Calculated properties

silanol-terminated alpha-cristobalite SiO₂ (101) surface, 4.9 OH nm⁻², all single silanols, etch step H(g) → H (on its neighbour O), with none of the surface's bonds parted (the first reaction of H• near the Si-O back bond of (*O)2(*S)SiF; S in place of one of the site's O neighbours), 1.63 nm² cell / transition-state theory on r2SCAN+rVV10 (remark: this method missed its lab check on barriers; another bond may react more easily; semilocal DFT tends to lower or remove radicals' barriers) / log10 r (r in s⁻¹ per free site) from the gas phase at 1 Torr, 25 °C: -18.8 / log10 r (r in s⁻¹ per free site) from the gas phase at 1 Torr, 250 °C: -8.6 / log10 r (r in s⁻¹ per free site) from the gas phase at 1 Torr, 600 °C: -3.1
Cl-terminated Si(001)-(2×1) with one subsurface C atom directly below the reaction site, reaction H(g) + Cl* → HCl(g) (abstraction by a radical) at a surface Si atom, 2.36 nm² cell / transition-state theory on HSE06-D3(BJ)//r2SCAN+rVV10 (remark: r2SCAN+rVV10 missed its lab check on barriers) / log10 r (r in s⁻¹ per free site), from the gas phase at 1 Torr and 400 °C: 2.8 / log10 r (r in s⁻¹ per free site), from the gas phase at 1 Torr and 600 °C: 3.5 / log10 r (r in s⁻¹ per free site), from the gas phase at 1 Torr and 800 °C: 4.0 / log10 r (r in s⁻¹ per free site), from the gas phase at 1 Torr and 1000 °C: 4.3
monolayer MoS2, with one top S in 16 missing, etch step SF6(g) → F (on 3 Mo) + SF5 (near the surface, with no covalent bond to it), where the SF5 is held as an anion (SF6 breaking its S-F bond), 1.40 nm² cell / transition-state theory on rev-vdW-DF2//r2SCAN+rVV10 (remark: not checked against measurements) / log₁₀ of the barrier-crossing rate (s⁻¹ per free site) from the gas phase at 25 °C and 1 Torr: -1.0 / log₁₀ of the barrier-crossing rate (s⁻¹ per free site) from the gas phase at 250 °C and 1 Torr: 0.9 / log₁₀ of the barrier-crossing rate (s⁻¹ per free site) from the gas phase at 600 °C and 1 Torr: 2.2 / log10 of the rate constant in s⁻¹ for reaction from the adsorbed state at 25 °C: 5.3 / log10 of the rate constant in s⁻¹ for reaction from the adsorbed state at 250 °C: 8.7 / log10 of the rate constant in s⁻¹ for reaction from the adsorbed state at 600 °C: 10.6
hydrogen-passivated Si(100)-2×1 surface with one hydrogen atom on each dimer atom, etch step (*Si)2(*SiH)SiCl + H2O(g) → (*Si)2SiCl(OH) + *SiH2 (H2O breaking the Si-Si dimer bond), 1.18 nm² cell / transition-state theory on RPBE//r2SCAN+rVV10 (remark: r2SCAN+rVV10 missed its lab check on barriers) / log₁₀ of the barrier-crossing rate (s⁻¹ per free site) from the gas phase at 25 °C and 1 Torr: -26.0 / log₁₀ of the barrier-crossing rate (s⁻¹ per free site) from the gas phase at 250 °C and 1 Torr: -13.9 / log₁₀ of the barrier-crossing rate (s⁻¹ per free site) from the gas phase at 600 °C and 1 Torr: -7.3
β-Si3N4(0001) with 6.0 NH2 and 6.0 NH per nm², etch step (*N)2SiF2 + H2O(g) → (*N)SiF2(OH) + *NH (H2O breaking the Si-N back bond; once the site has reacted with 1 HF; the site also has a dative bond to *NH2), 1.50 nm² cell / transition-state theory on rev-vdW-DF2//r2SCAN+rVV10 (remark: r2SCAN+rVV10 missed its lab check on barriers; a higher saddle may lie on the way) / log10 r (r in s⁻¹ per free site) from the gas phase at 1 Torr, 25 °C: -6.3 / log10 r (r in s⁻¹ per free site) from the gas phase at 1 Torr, 250 °C: -3.0 / log10 r (r in s⁻¹ per free site) from the gas phase at 1 Torr, 600 °C: -1.2 / log10 of the rate constant (s⁻¹) from the adsorbed state at 25 °C: -3.8 / log10 of the rate constant (s⁻¹) from the adsorbed state at 250 °C: 2.9 / log10 of the rate constant (s⁻¹) from the adsorbed state at 600 °C: 6.4
Si(001) 2×1 surface, H-terminated away from the reaction site, with one P atom immediately beneath the site, reaction SiHCl3(g) → SiHCl2* + Cl* (dissociative adsorption) at the two atoms of one dimer (bare Si and bare Si), 2.36 nm² cell / transition-state theory on rev-vdW-DF2//r2SCAN+rVV10 (remark: r2SCAN+rVV10 missed its lab check on barriers) / log10 r (r in s⁻¹ per free site), from the gas phase at 1 Torr and 400 °C: 1.0 / log10 r (r in s⁻¹ per free site), from the gas phase at 1 Torr and 600 °C: 1.0 / log10 r (r in s⁻¹ per free site), from the gas phase at 1 Torr and 800 °C: 1.0 / log10 r (r in s⁻¹ per free site), from the gas phase at 1 Torr and 1000 °C: 1.1 / log10 of the rate constant in s⁻¹ from the adsorbed state at 400 °C: 9.4 / log10 of the rate constant in s⁻¹ from the adsorbed state at 600 °C: 9.8
bare MgO(100) slab, etch step CH3F(g) → CH3 (on 1 O) + F (on 1 Mg) (CH3F breaking its C-F bond), 1.41 nm² cell / transition-state theory on RPBE//r2SCAN+rVV10 (remark: not checked against measurements) / log₁₀ of the barrier-crossing rate (s⁻¹ per free site) from the gas phase at 25 °C and 1 Torr: -36.0 / log₁₀ of the barrier-crossing rate (s⁻¹ per free site) from the gas phase at 250 °C and 1 Torr: -19.5 / log₁₀ of the barrier-crossing rate (s⁻¹ per free site) from the gas phase at 600 °C and 1 Torr: -10.4
hydroxylated m-ZrO₂(-111), OH_br density = 4.5 nm⁻² (br = bridging), reaction O-Zr(NMe2)3* + H2O → O-Zr(NMe2)2(OH)* + HNMe2 (co-reactant's ligand exchange; following O-H* + Zr(NMe2)4 → O-Zr(NMe2)3* + HNMe2; the grafted Zr is bonded to two O of the surface), 1.33 nm² cell / transition-state theory on r2SCAN+rVV10 (remark: this method missed its lab check on barriers; a higher saddle may lie on the way; the barrier may be largely the molecule's release from another site) / log10 r (r in s⁻¹ per free site), from the gas phase at 1 Torr and 300 °C: 1.8 / log10 r (r in s⁻¹ per free site), from the gas phase at 1 Torr and 400 °C: 1.8 / log10 of the rate constant in s⁻¹ from the adsorbed state at 100 °C: -2.8 / log10 of the rate constant in s⁻¹ from the adsorbed state at 200 °C: 0.4 / log10 of the rate constant in s⁻¹ from the adsorbed state at 300 °C: 2.5 / log10 of the rate constant in s⁻¹ from the adsorbed state at 400 °C: 4.0
otherwise H-covered Si0.25Ge0.75(001)-2×1, reaction Ge2H6(g) → GeH3* + GeH3* (dissociative adsorption) at the two atoms of one dimer (bare Si and bare Si), 2.51 nm² cell / transition-state theory on RPBE//r2SCAN+rVV10 (remark: r2SCAN+rVV10 missed its lab check on barriers; a lower path may exist; one random arrangement of the alloy) / log10 r (r in s⁻¹ per free site), from the gas phase at 1 Torr and 300 °C: -4.9 / log10 r (r in s⁻¹ per free site), from the gas phase at 1 Torr and 400 °C: -3.9 / log10 r (r in s⁻¹ per free site), from the gas phase at 1 Torr and 500 °C: -3.2
Si₀.₅Ge₀.₅(100) with Si–OH and Ge–H on every dimer, alternating between the two sides of the row, etch step (*Ge)2(*GeH)Si(OH) + HCl(g) → (*Ge)2(*GeH)SiCl + H2O(g) (HCl replacing OH), at the Si that starts bonded to O at 1.66, Ge at 2.39, Ge at 2.39 and Ge at 2.46 Å, whose 1.66 Å bond breaks, 1.22 nm² cell / transition-state theory on rev-vdW-DF2//r2SCAN+rVV10 (remark: r2SCAN+rVV10 missed its lab check on barriers; one random arrangement of the alloy) / log₁₀ of the barrier-crossing rate (s⁻¹ per free site) from the gas phase at 25 °C and 1 Torr: -3.8 / log₁₀ of the barrier-crossing rate (s⁻¹ per free site) from the gas phase at 250 °C and 1 Torr: -1.2 / log₁₀ of the barrier-crossing rate (s⁻¹ per free site) from the gas phase at 600 °C and 1 Torr: 0.3 / log10 of the rate constant in s⁻¹ for reaction from the adsorbed state at 25 °C: -0.7 / log10 of the rate constant in s⁻¹ for reaction from the adsorbed state at 250 °C: 4.9 / log10 of the rate constant in s⁻¹ for reaction from the adsorbed state at 600 °C: 7.8
α-AlF₃(01-12), five-coordinated site, ligand transfer F* + SiCl2(CH3)2 → Cl* + SiFCl(CH3)2, which hands Cl to a top Al atom (originally bonded to 5 F), 1.92 nm² cell / transition-state theory on rev-vdW-DF2//r2SCAN+rVV10 (remark: r2SCAN+rVV10 missed its lab check on barriers; the products lie above the transition state) / log10 r (r in s⁻¹ per free site) from the gas phase at 1 Torr, 250 °C: 3.8 / log10 r (r in s⁻¹ per free site) from the gas phase at 1 Torr, 350 °C: 3.2 / log10 of the rate constant (s⁻¹) from the adsorbed state at 150 °C: 7.7 / log10 of the rate constant (s⁻¹) from the adsorbed state at 250 °C: 8.5 / log10 of the rate constant (s⁻¹) from the adsorbed state at 350 °C: 9.1
bare Ru(0001), reaction SiCl4 → SiCl3* + Cl* (dissociative adsorption), 1.01 nm² cell / transition-state theory on RPBE//r2SCAN+rVV10 (remark: r2SCAN+rVV10 missed its lab check on barriers) / log10 r (r in s⁻¹ per free site), from the gas phase at 1 Torr and 200 °C: -11.3 / log10 r (r in s⁻¹ per free site), from the gas phase at 1 Torr and 300 °C: -9.0 / log10 r (r in s⁻¹ per free site), from the gas phase at 1 Torr and 400 °C: -7.3
Ge(111):H (1 H per top Ge), etch step (*Ge)3GeF + HF(g) → (*Ge)2GeF2 + *GeH (HF breaking the Ge-Ge back bond), 1.25 nm² cell / transition-state theory on r2SCAN+rVV10 (remark: this method missed its lab check on barriers) / log₁₀ of the barrier-crossing rate (s⁻¹ per free site) from the gas phase at 25 °C and 1 Torr: -20.9 / log₁₀ of the barrier-crossing rate (s⁻¹ per free site) from the gas phase at 250 °C and 1 Torr: -10.7 / log₁₀ of the barrier-crossing rate (s⁻¹ per free site) from the gas phase at 600 °C and 1 Torr: -5.2 / log10 of the rate constant in s⁻¹ for reaction from the adsorbed state at 25 °C: -18.4 / log10 of the rate constant in s⁻¹ for reaction from the adsorbed state at 250 °C: -5.2 / log10 of the rate constant in s⁻¹ for reaction from the adsorbed state at 600 °C: 1.8
hydroxylated anatase-phase TiO₂ (001), terminal OH site density 4.7 per nm², reaction (O)2TiCl2* + H2O → (O)2TiCl(OH)* + HCl (co-reactant's ligand exchange; following O-H* + TiCl4 → O-TiCl3* + HCl and then O-H* + O-TiCl3* → (O)2TiCl2* + HCl; the grafted Ti is bonded to two O of the surface), 1.28 nm² cell / transition-state theory on HSE06-D3(BJ)//r2SCAN+rVV10 (remark: r2SCAN+rVV10 missed its lab check on barriers; the products lie above the transition state) / log10 r (r in s⁻¹ per free site), from the gas phase at 1 Torr and 100 °C: 2.4 / log10 r (r in s⁻¹ per free site), from the gas phase at 1 Torr and 200 °C: 2.1 / log10 r (r in s⁻¹ per free site), from the gas phase at 1 Torr and 300 °C: 2.0 / log10 r (r in s⁻¹ per free site), from the gas phase at 1 Torr and 400 °C: 1.9 / log10 of the rate constant in s⁻¹ from the adsorbed state at 100 °C: 5.8 / log10 of the rate constant in s⁻¹ from the adsorbed state at 200 °C: 7.2
otherwise uncovered (11-20) surface of GaN, reaction H2(g) + C2H5* → H* + C2H6(g) (exchange with a surface group; the molecule's H atom bonds to the surface group's C atom, and the rest of the molecule stays on the surface) at a surface Ga atom, a neighbouring N bears H, 1.14 nm² cell / transition-state theory on HSE06-D3(BJ)//r2SCAN+rVV10 (remark: not checked against measurements) / log10 r (r in s⁻¹ per free site), from the gas phase at 1 Torr and 700 °C: -4.0 / log10 r (r in s⁻¹ per free site), from the gas phase at 1 Torr and 900 °C: -2.6 / log10 r (r in s⁻¹ per free site), from the gas phase at 1 Torr and 1100 °C: -1.7
adsorbate-free GaAs(001)-β2(2×4), reaction Al(CH3)3(g) → Al(CH3)2* + CH3* (dissociative adsorption) at the two atoms of one dimer (bare As and bare As), the dimer is a top one, 2.55 nm² cell / transition-state theory on rev-vdW-DF2//r2SCAN+rVV10 (remark: r2SCAN+rVV10 missed its lab check on barriers; a higher saddle may lie on the way) / log10 r (r in s⁻¹ per free site), from the gas phase at 1 Torr and 400 °C: -5.8 / log10 r (r in s⁻¹ per free site), from the gas phase at 1 Torr and 550 °C: -4.6 / log10 r (r in s⁻¹ per free site), from the gas phase at 1 Torr and 700 °C: -3.7 / log10 of the rate constant in s⁻¹ from the adsorbed state at 400 °C: 1.3 / log10 of the rate constant in s⁻¹ from the adsorbed state at 550 °C: 3.5 / log10 of the rate constant in s⁻¹ from the adsorbed state at 700 °C: 5.0